Q: What does rev-vdW-DF2 give for the elementary step *SiBrCl$_2$ → *SiBrCl + *Cl on the Si/Ti-terminated (131) facet of TiSi$_2$ (C54 structure, a < b < c)?
A: The Cl-Si distance in the transition state (breaking bond) is 2.74 Å, the magnitude of the transition state's imaginary frequency (rigid slab) is 108 cm-1, the net Bader charge on the adsorbate in the transition state is -0.90 e and the zero-point correction to the forward barrier is -0.01 eV.